First-principles data

methylated amorphous SiO2 (a model of SiOCH), with 2.8 Si-CH3 and 1.4 OH per nm², Mo(C6H6)2 adsorbed, 1.45 nm² cell | ωB97M-V//r2SCAN+rVV10 (remark: not checked against measurements; a structure isn't fully relaxed; one patch of a glass that a learned potential made; the slab may have a lower form) | adsorption energy for molecular (undissociated) adsorption, negative if favourable -0.82 eV